DFT results

We ran B3LYP-D4/C-PCM on the second transition state in the aqueous cleavage of the Si-N bond of SiF3-NHSiH3 (a cluster model of silicon nitride) by F⁻ (1 further explicit water, etchant at 1 mol/L, associative path; at this point: Si-O forms and H transfer) and found that its Si-N distance (bond to the leaving group) is 1.891 Å, its magnitude of the imaginary frequency is 1327 cm-1, its Si-O distance (forming bond) is 1.945 Å and its angle between the forming bond and the bond to the leaving group is 76 degrees. We ran B2GP-PLYP-D3(BJ)//ωB97X-D3(BJ) on F-atom loss on electron ionization of gaseous CF3NF2 (products: NF2CF2⁺ + F + 2 e⁻) (parent molecule: pentafluoromethylamine) (remark: this method's mean absolute error is over its lab check's limit) and found that its thermochemical threshold energy at 0 K is 14.00 eV. We ran PBEsol ΔSCF on r2SCAN+rVV10 geometries on a C atom (bonded to H, 2 C and Ru; one of 6 alike) of intact adsorbed RuCp2 on bare Ir(111) (coverage 0.98 per nm²) (remark: its lab check passed, but had no case like this; partly dissociated, with a bond stretched by over 18%; at best metastable, as a reacted form is lower) and found that its core-level C 1s binding energy (from the Fermi level, calibrated to one measured line) is 284.42 eV. We ran r2SCAN+rVV10//rev-vdW-DF2 on the reaction cyclo[CH(SiCl3)CHCHCHCH]* → (Cp)* + SiCl3* on Si-terminated Mo3Si(110) (remark: not checked against measurements) and found that its reaction energy (each species adsorbed separately) is -1.10 eV. We ran r2SCAN on HSE06 geometries on Al on Ga's site next to interstitial O in InGaZnO4 [P2/m] (Ga and Zn ordered in rows, charge +1, spin 1/2, about Cs symmetry, nucleus: In with 6 O at 2.09 to 2.27 Å, 3.01 Å from the atom with the most spin, mean of 2 alike) and found that its quadrupole coupling eQVzz/h of ¹¹⁵In is 177 MHz and its net spin on the atom (in its Voronoi cell) is 0.004 electrons. We ran r2SCAN+rVV10 on an unsupported (111) nanosheet comprising 3 cationic layers of orthorhombic Pca21-HfO2 (clean slab with relaxed in-plane lattice vectors, areas from the initial (as-cut) cell, polar axis along [001]) (remark: this method missed its lab check) and found that its change from the bulk in the spacing between cation layers 1 and 2 (counted from the polarization's positive face) is 2.6 % and its change from the bulk in the spacing between cation layers 2 and 3 (counted from the polarization's positive face) is 2.6 %. We ran LAK on r2SCAN geometries on an O atom (bonded to 1 In, 1 Ga and 2 Zn at 1.92 to 2.10 Å) in amorphous In-Ga-Zn-O (In:Ga:Zn = 4:2:3) (defect-free, melt-quenched sample 5) (remark: such values missed their lab check; a learned potential made the glass; the sign means little, as η is near 1) and found that its quadrupole coupling C_Q of ¹⁷O is 1.46 MHz. When H transfer from adsorbed CH3OH to adsorbed acac, giving Hacac* + CH3O*, on Mo(321) (Hacac: acetylacetone (enol), acac: acetylacetonate) is calculated with harmonic transition-state theory on rev-vdW-DF2 (remark: this method missed its lab check on barriers), the log10 of the forward rate constant in s⁻¹ (200 °C, per site at unit coverages) is 8.7, the log10 of the forward rate constant in s⁻¹ (300 °C, per site at unit coverages) is 9.3, the log10 of the forward rate constant in s⁻¹ (400 °C, per site at unit coverages) is 9.8 and the log10 of the backward rate constant in s⁻¹ (300 °C, per site at unit coverages) is 5.3. When a free-standing 1.05 nm thick (100) film of IrAl [Pm-3m] (7 atomic layers, both faces Al-terminated, 300 K, current along [010], by projection on atomic spheres) is calculated with r²SCAN (remark: magnetic here, unlike the bulk, perhaps spuriously), the share of the ballistic conductance (layer 1 from the top, Al) is 9.8 %, the share of the ballistic conductance (layer 2 from the top, Ir) is 28.5 %, the share of the ballistic conductance (layer 3 from the top, Al) is 1.5 % and the share of the ballistic conductance (layer 4 from the top, Ir) is 20.4 %. We ran ωB97X-D3(BJ) on gaseous Sc(OH)3⁻ (doublet, anion of: trihydroxoscandium) and found that its Hirshfeld charge on the Sc atom is 0.09 e, its Hirshfeld charge on each hydroxo ligand is -0.36 e, its Hirshfeld spin population on the Sc atom is 0.94 and its Hirshfeld spin population on each hydroxo ligand is 0.02. When an O atom (in ClMoO2; bonded to Mo, and to Zn of the surface) of reacted MoO2Cl2 (split into ClMoO2 (on F, O and Zn) and Cl (on Zn)) on fluorinated wurtzite ZnO(10-10), with 11.9 F per nm² (coverage 0.75 per nm²) is calculated with r2SCAN on r2SCAN+rVV10 geometries (remark: the surface is metastable, as it has a lower form; other products may be lower), the Bader charge of O (ground state) is -0.93 e. We ran PBEsol (partly with r2SCAN force constants) + T-matrix and Boltzmann transport on a vacancy on the C sublattice of carbon (C) [Fd-3m, no. 227] (charge state +2, free-carrier scattering neglected) (remark: the same calculation in r2SCAN missed its lab check on dopants that give free carriers; from a small supercell, whose images affect the defect strongly; a lower structure may have been missed; this charge state may not be the stable one) and found that its threshold defect concentration (lowering the lattice thermal conductivity at 300 K by 10%) is 1.8e+18 cm⁻³ and its threshold defect concentration (lowering the lattice thermal conductivity at 300 K by 50%) is 2.4e+19 cm⁻³. We ran PBEsol on Al2CaSi2 [P-3m1, no. 164] (r2SCAN-relaxed structure) and found that its product ρλ of resistivity and mean free path (constant mean free path, along a) is 45.6 ×10⁻¹⁶ Ω m², its product ρλ of resistivity and mean free path (constant mean free path, along c) is 81.9 ×10⁻¹⁶ Ω m² and its product ρλ of resistivity and mean free path (constant mean free path, from the conductivity's mean over directions) is 53.5 ×10⁻¹⁶ Ω m². When the uptake of Cl⁻ and H⁺ by [WO2Cl(OH)3]²⁻ in water to form [WO2Cl2(OH)2]²⁻ with loss of H2O is calculated with r2SCAN-D4/SMD//B3LYP-D4 with no outer waters and a literature proton hydration energy (remark: not checked against measurements, and ωB97M-V/SMD's mean absolute error on binding constants is 8.1 log units), the log10 of the equilibrium constant at 25 °C is 10.9. When atomic Cl adsorbed on fluorinated monoclinic ZrO2(001), with 7.5 bridging F per nm² (adsorbate loading of 0.93 per nm²) is calculated with r2SCAN+rVV10, the deformation energy of the surface is 0.30 eV, the interaction energy of the deformed adsorbate and surface is -1.40 eV, the nonlocal dispersion term of the adsorption energy is -0.16 eV, the zero-point energy change on adsorption is 0.03 eV and the highest harmonic wavenumber of the adsorbate is 301 cm-1. When (diethylamino)trimethylsilane adsorbed on methylated a-SiO2 slab modeling SiOCH, bearing 2.8 Si-CH3 groups and 1.4 OH groups per nm² (slab cell with a surface area of 1.45 nm²) is calculated with ωB97M-V//r2SCAN+rVV10 (remark: not checked against measurements; one patch of a glass that a learned potential made; the slab may have a lower form), the molecular adsorption energy (negative if bound) is -0.88 eV. We ran PBEsol on anatase TiO2 with 1 Sr for Ti and 2 interstitial H in 16 formula units (lowest arrangement found, stress-free, space group C2, the ideal anatase cell's axes a ≤ b, single domain at 0 K and fixed strain) (remark: the same calculation in r2SCAN+rVV10 missed its lab check) and found that its permittivity between fields of ±1 MV/cm (along b) is 45.7, its polarization induced by 1 MV/cm (along b, in the stiffer sense) is 3.96 μC/cm², its energy density stored at 1 MV/cm (along b, in the stiffer sense) is 1.97 J/cm³, its polarization induced by 1 MV/cm (along b, in the softer sense) is 3.97 μC/cm² and its energy density stored at 1 MV/cm (along b, in the softer sense) is 1.98 J/cm³. We ran r2SCAN+rVV10 on aniline adsorbed on OH-functionalized 4H-SiC(0001) with one group on each top-layer Si atom (slab cell with a surface area of 0.98 nm²) (remark: on the hexagonally stacked one of this polytype's two terraces) and found that its shortest distance from the molecule's N to the surface's H is 1.82 Å and its net Bader charge of the adsorbed molecule is 0.08 e. When an O atom (bonded to 1 In, 1 Ga and 2 Zn; 2.91 Å from the defect) at interstitial H (charge -1; as H on metal; nearest metals Zn at 1.6 Å, In at 2.0 Å, In at 2.4 Å, Zn at 2.8 Å and Ga at 3.7 Å) in amorphous In-Ga-Zn oxide (In:Ga:Zn = 2:1:1) is calculated with LAK on r2SCAN geometries (remark: such values missed their lab check; a learned potential made the glass; usually not the lowest form at this charge; includes a lasting rearrangement of the glass; the sign means little, as η is near 1), the quadrupole coupling C_Q of ¹⁷O is -2.77 MHz. We ran vdW-DF2 on BuOH adsorbed on bare β-Mo2N(001) (molecularly adsorbed at 0.69 per nm²) (remark: the same calculation in r2SCAN+rVV10 missed its lab check; the surface is metastable, as it has a lower form) and found that its adsorption energy (negative if bound) is -1.02 eV. We ran PBE0-D3(BJ) on gaseous Ge(iPr)4 and found that its Ge-C distance (centre to ligand) is 1.982 Å, its intrinsic atomic orbital charge on the central Ge is 0.88 e and its Bader charge on the central Ge is 1.51 e. When an As atom occupying a Ga lattice site in gallium nitride (GaN) (charge +1, spin 1/2, about C3v symmetry, nucleus: Ga with 4 N at 1.93 to 2.01 Å, 3.86 Å from the atom with the most spin, mean of 6 alike) is calculated with PBEsol on HSE06 geometries (remark: this charge is never the stable one), the quadrupole coupling eQVzz/h of ⁶⁹Ga is 17.8 MHz and the net spin on the atom (in its Voronoi cell) is 0.002 electrons. We ran r2SCAN+rVV10 on one N2 molecule in a-SiCN:H (21 at.% H, Si46N32C26H28) (at one cell's bottleneck, in a ring of 8 Si, 4 C and 4 N atoms, centred 1.53 Å from the nearest atom of the undisturbed glass, closest contact N to H 1.92 Å, at the transition state) (remark: the glass is a bond-switching model; for the intact gas, which may also react with the glass) and found that its harmonic wavenumber of the guest with the glass held still (highest mode) is 2390 cm-1, its harmonic wavenumber of the guest with the glass held still (2nd highest mode) is 350 cm-1, its harmonic wavenumber of the guest with the glass held still (3rd highest mode) is 280 cm-1, its harmonic wavenumber of the guest with the glass held still (4th highest mode) is 220 cm-1 and its harmonic wavenumber of the guest with the glass held still (5th highest mode) is 170 cm-1. When an ordered monolayer of the phosphonic acid C10H6F17O3P (R-PO(OH)2 → RPO3H* + H*, R = 1H,1H,2H,2H-perfluorodecyl, H* on a surface anion) on clean TiO2 anatase (101) (2.58 molecules/nm², 1 per cell) is calculated with r2SCAN+rVV10 on rev-vdW-DF2 geometries (remark: not checked against measurements), the reaction energy per molecule (from the uncoated surface and the gas, negative if favourable) is -3.28 eV. When the reaction [C2H5O]* + HfCl4 → Cl* + [C2H5O]HfCl3* at a full inhibitor layer of ethanol (bound by EtOH → C2H5O* + ½ H2; 5.7 per nm²), less one molecule per cell, on clean Ru(0001) (10 Pa gas pressure, 1.57 nm² cell) is calculated with transition-state theory on rev-vdW-DF2//r2SCAN+rVV10 (remark: not checked against measurements; an unconfirmed saddle; the separated products may be too high; with estimated vibrations), the log10 of the net rate per site in s⁻¹, ignoring competing reactions (150 °C) is 4.1, the log10 of the net rate per site in s⁻¹, ignoring competing reactions (250 °C) is 4.0 and the log10 of the net rate per site in s⁻¹, ignoring competing reactions (350 °C) is 3.7. We ran r²SCAN on a Ga atom (bonded to 4 O; 2.84 Å from the defect) at an O vacancy holding one H (charge +1; as H on metal; the missing O was bonded to 3 Ga; nearest metals Ga at 1.8 Å, Ga at 2.0 Å, Ga at 2.1 Å, Ga at 2.8 Å and Ga at 3.4 Å) in amorphous In-Ga-Zn oxide (In:Ga:Zn = 1:4:1) (remark: such values missed their lab check; a learned potential made the glass) and found that its quadrupole coupling C_Q of ⁷¹Ga is -15.4 MHz and its field-gradient asymmetry η is 0.11. We ran HSE06 on Ag on Si's site in diamond cubic Si [Fd-3m] (in its lowest form at each charge) (remark: it may have changed its form; a charge isn't stable at this strain) and found that its change in formation energy at -1% strain under uniaxial stress along [110] in the most favourable orientation (charge -2, Fermi level at the valence band top) is -199 meV. When an O atom (bonded to 1 Ga and 2 Zn; 3.01 Å from the defect) at an O vacancy (charge +2; the missing O was bonded to 4 Zn; nearest metals Zn at 2.0 Å, Zn at 2.1 Å, Zn at 2.2 Å, Zn at 2.8 Å and Zn at 3.3 Å) in amorphous In-Ga-Zn-O (In:Ga:Zn = 1:1:4) is calculated with HSE06 on r2SCAN geometries (remark: such values missed their lab check; a learned potential made the glass), the quadrupole coupling C_Q of ¹⁷O is 3.19 MHz. We ran transition-state theory on optB88-vdW//r2SCAN+rVV10 on MoO2Cl2 adsorbed on a full inhibitor layer of trimethoxy(propyl)silane (bound by Si(nPr)(OMe)3 + H* → SiC5H13O2* + CH4O; 1.6 per nm²), less one molecule per cell, on amorphous Ta2O5 surface bearing 4.7 OH groups per nm² (10 Pa gas pressure, 1.27 nm² cell) (remark: not checked against measurements; one patch of a glass that a learned potential made; the slab has a lower form; with estimated vibrations) and found that its log10 of the equilibrium fractional coverage by the intact molecule, ignoring reactions (400 °C) is -5.0. We ran r2SCAN-D4//ωB97X-D3(BJ) on gas-phase TaO(NH2)3 fragmentation yielding TaO(NH2)2 and NH2 (remark: not checked against measurements) and found that its bond dissociation energy at 0 K is 4.30 eV. We ran DD-PBE0 on HSE06 geometries on a N atom occupying an O lattice site adjacent to a N atom occupying an O lattice site in alpha-aluminum oxide [R-3c, no. 167] (q = +1, S = 1/2, approximately C1 symmetry) and found that its net spin on all the Al atoms is 0.08 electrons, its net spin on all the N atoms is 0.82 electrons and its net spin on all the O atoms is 0.10 electrons. We ran rev-vdW-DF2 on a 4-layer WSe2 slab with the stacking sequence AbA BcB CbC BcB (site order: bottom to top, uppercase = anion) (remark: not checked against measurements) and found that its mean electrostatic potential at layer 2's atoms minus layer 1's (from the bottom) is -42.0 mV, its mean electrostatic potential at layer 3's atoms minus layer 2's (from the bottom) is -1.0 mV and its mean electrostatic potential at layer 4's atoms minus layer 3's (from the bottom) is -9.8 mV.